## AlInO<sub>3</sub> (space group R3c), +2.25% biaxial strain parallel to (0001), zero out-of-plane strain
SevenNet-0 (machine-learned potential) results
lowest zone-center optical phonon frequency (negative if imaginary): 130.5 cm^-1

## GaAg<sub>4</sub>Mn<sub>2</sub>Si (space group R-3m)
PET-OMat-S (machine-learned potential) results
lowest zone-center optical phonon frequency (negative if imaginary): 42.06 cm^-1

## SnZrSe<sub>4</sub>, atomically thin sheet, biaxially strained in plane by +1.2%
PBEsol results
lowest zone-center optical phonon frequency (negative if imaginary): 13.86 cm^-1

## Cu<sub>5</sub>S<sub>2</sub>Se<sub>2</sub>Te (space group R3m)
PET-OMat-S (machine-learned potential) results
lowest zone-center optical phonon frequency (negative if imaginary): 24.39 cm^-1

## Hg2SeTe (space group P3m1)
LDA results
lowest zone-center optical phonon frequency (negative if imaginary): 17.77 cm^-1

## In<sub>2</sub>Sc<sub>5</sub>N<sub>7</sub> (space group C2/m)
SevenNet-0 (machine-learned potential) results
lowest zone-center optical phonon frequency (negative if imaginary): 113.4 cm^-1

## Al<sub>2</sub>NiCo (space group R3m)
EAM (force field) results
remark: doubtful: it relaxed to a cell whose proportions differ from the given one's by over 8%
lowest zone-center optical phonon frequency (negative if imaginary): 92.56 cm^-1

## TiSr<sub>2</sub>GeO<sub>6</sub> (space group Fm-3m)
PBEsol+U results
lowest zone-center optical phonon frequency (negative if imaginary): -27.61 cm^-1

## PtSSe, atomically thin sheet, biaxially strained in plane by +1.6%
rev-vdW-DF2 results
lowest zone-center optical phonon frequency (negative if imaginary): 200.3 cm^-1

## barium chloride (space group P-62m), ε = -1.5% along [11-20], all other strain components zero
PBEsol results
lowest zone-center optical phonon frequency (negative if imaginary): 44.24 cm^-1

## Al<sub>6</sub>CuIrMo (space group I4mm)
PET-OMat-S (machine-learned potential) results
lowest zone-center optical phonon frequency (negative if imaginary): 81.08 cm^-1

## InAl3Sb4 (space group R3m)
r2SCAN results
lowest zone-center optical phonon frequency (negative if imaginary): 35.04 cm^-1

## YNbO4 (space group P21)
PBEsol results
lowest zone-center optical phonon frequency (negative if imaginary): 113.8 cm^-1

## La2NiSiO6 (space group P4/mmm)
SevenNet-0 (machine-learned potential) results
lowest zone-center optical phonon frequency (negative if imaginary): -195.4 cm^-1

## rock salt lanthanum arsenide (space group Fm-3m), [110] axis strained uniaxially by +0.5%
PBEsol results
lowest zone-center optical phonon frequency (negative if imaginary): 127.5 cm^-1

## Ge<sub>3</sub>C (space group P-4m2)
PBEsol results
lowest zone-center optical phonon frequency (negative if imaginary): 96.87 cm^-1